Q: What does rev-vdW-DF2 give for Al(EtCp)I adsorbed on Al/Ir-terminated IrAl(110) (remark: some starts fell apart, so it may be short-lived)?
A: The shortest interfacial Al–Ir bond, adsorbate Al to surface Ir is 2.52 Å, the minimum Al(ads)-Al(surf) bond distance is 2.56 Å, the shortest interfacial C–Ir bond, adsorbate C to surface Ir is 2.21 Å, the shortest interfacial C–Al bond, adsorbate C to surface Al is 2.33 Å, the d$_{max}$(C-C) within the adsorbate is 1.53 Å and the Al–C bond length in the adsorbate is 2.19 Å.